First-principles data

We ran HSE06 on LaHfSbO6 (space group P312) and found that its calculated E_g is 5.20 eV.
When ordered Sr0.5Ca0.5O (space group P4/mmm) (at p = 2 GPa) is calculated with AM05, the calculated direct band gap is 3.251 eV.
We ran B3LYP+SOC on BaN6 (space group Fddd) and found that its softest optical mode frequency at q = 0 (negative if unstable) is 61.47 cm-1.
We ran PET-OMat-S (machine-learned potential) on CsKNa2S2 (space group P4mm) (remark: without LO-TO splitting) and found that its top zone-centre optical mode is 217 cm-1.
When Fr2Ga2Bi2O (space group C2/m) is calculated with r2SCAN+D3(BJ)-ATM, the volume per atom is 32.9 Å³ per atom.
We ran r2SCAN on K2Ca2BiAs (space group P4mm) and found that its length of lattice vector a is 5.240 Å, its c is 8.084 Å, its density is 3.308 g/cm3, its average nearest-neighbor distance is 3.178 Å, its smallest first-neighbour distance of bismuth is 3.183 Å and its longest Bi–neighbour distance in the first coordination sphere is 3.449 Å.
When Sc4Pd3AuAg4 (space group Imm2) is calculated with SevenNet-l3i5 (machine-learned potential), the B_0 is 106 GPa.
We ran AM05 on CsRbV2N4 (space group F-43m) (under uniaxial strain of -1% in the [110] direction) and found that its E(ε) − E(0) is 0.663 meV atom⁻¹ and its applied uniaxial stress (σ > 0 for tension) is -1.123 GPa.
When InPCl6 (space group P312) is calculated with rVV10, the average electron effective mass is 0.65 m_0.
When HfSnO4 (space group Cmmm) (+1% biaxial strain in the (001) plane) is calculated with r2SCAN, the calculated direct band gap is 2.965 eV.
We ran PBEsol on LuCoIrGe2 (space group I-4m2) (+1.5% biaxial strain in the (001) plane, other dimensions held) and found that its near-Fermi-level density of states (DOS, window half-width ≈ 0.2 eV) is 0.495 states/eV per atom, its E(ε) − E(0) is 7.754 meV atom⁻¹ and its ⟨σ_∥⟩ (tension positive) is 4.905 GPa.
We ran r2SCAN on CaSnO3 (space group Cmcm) (under uniaxial strain of +1% in the [100] direction) and found that its longest Sn–neighbour distance in the first coordination sphere is 2.112 Å and its avg. transverse strain ε_T is -0.158 %.
We ran DD-RSH-CAM on ScAl3N4 (space group P3m1) (+0.5% biaxial strain in the (0001) plane) and found that its calculated E_g is 5.06 eV.
We ran HSEsol+SOC on Tl3Ga3S3Te2Se (space group P31m) (remark: doubtful: the gap is so narrow that the bands may be crossed or inverted) and found that its calculated direct band gap is 0.103 eV.
We ran LDA on RuNi3Al4 (space group P4/mmm) and found that its near-Fermi-level density of states (DOS, window half-width ≈ 0.2 eV) is 0.476 states/eV per atom.
We ran PBEsol on In3Ga2P2Sb3 (space group R3m) and found that its volume per atom is 28.5 Å³ per atom.
We ran HSE06 on LuWF6 (space group Fm-3m) and found that its formation energy from the elements is -2.82 eV/atom.
When CdPbGe2P4 (space group I-4) is calculated with PET-OMAD-S (machine-learned potential), the highest Γ-point phonon frequency of the simulation cell is 359.8 cm-1.
We ran mBEEF on SrMg2P2O8 (space group P-3) and found that its volume per atom is 14.4 Å³ per atom.
When Nb3C2 (space group R-3c) is calculated with PBEsol+DMFT, the calculated E_g is 0.00 eV.
When Al4SeS3H4 (space group P1) is calculated with HSE06+D3(BJ) (remark: doubtful), the direction-averaged hole mass m_h (harmonic mean) is 2.498 m_0.
We ran r2SCAN on Si6Sn2CGe3 (space group Fmm2) and found that its highest Γ-point phonon frequency of the simulation cell is 657.4 cm-1 and its ΔH_mix relative to Si2CGe (Fmm2) and Si2SnGe (Fmm2) is 38.46 meV atom⁻¹.
When KMgCuSe2 (space group P2/c) is calculated with rev-vdW-DF2, the calculated E_g is 2.08 eV.
When SiTe2 (space group I-42d) (under uniaxial strain of -1.6% in the [001] direction) is calculated with PBEsol (remark: without LO-TO splitting), the top zone-centre optical mode is 376 cm-1.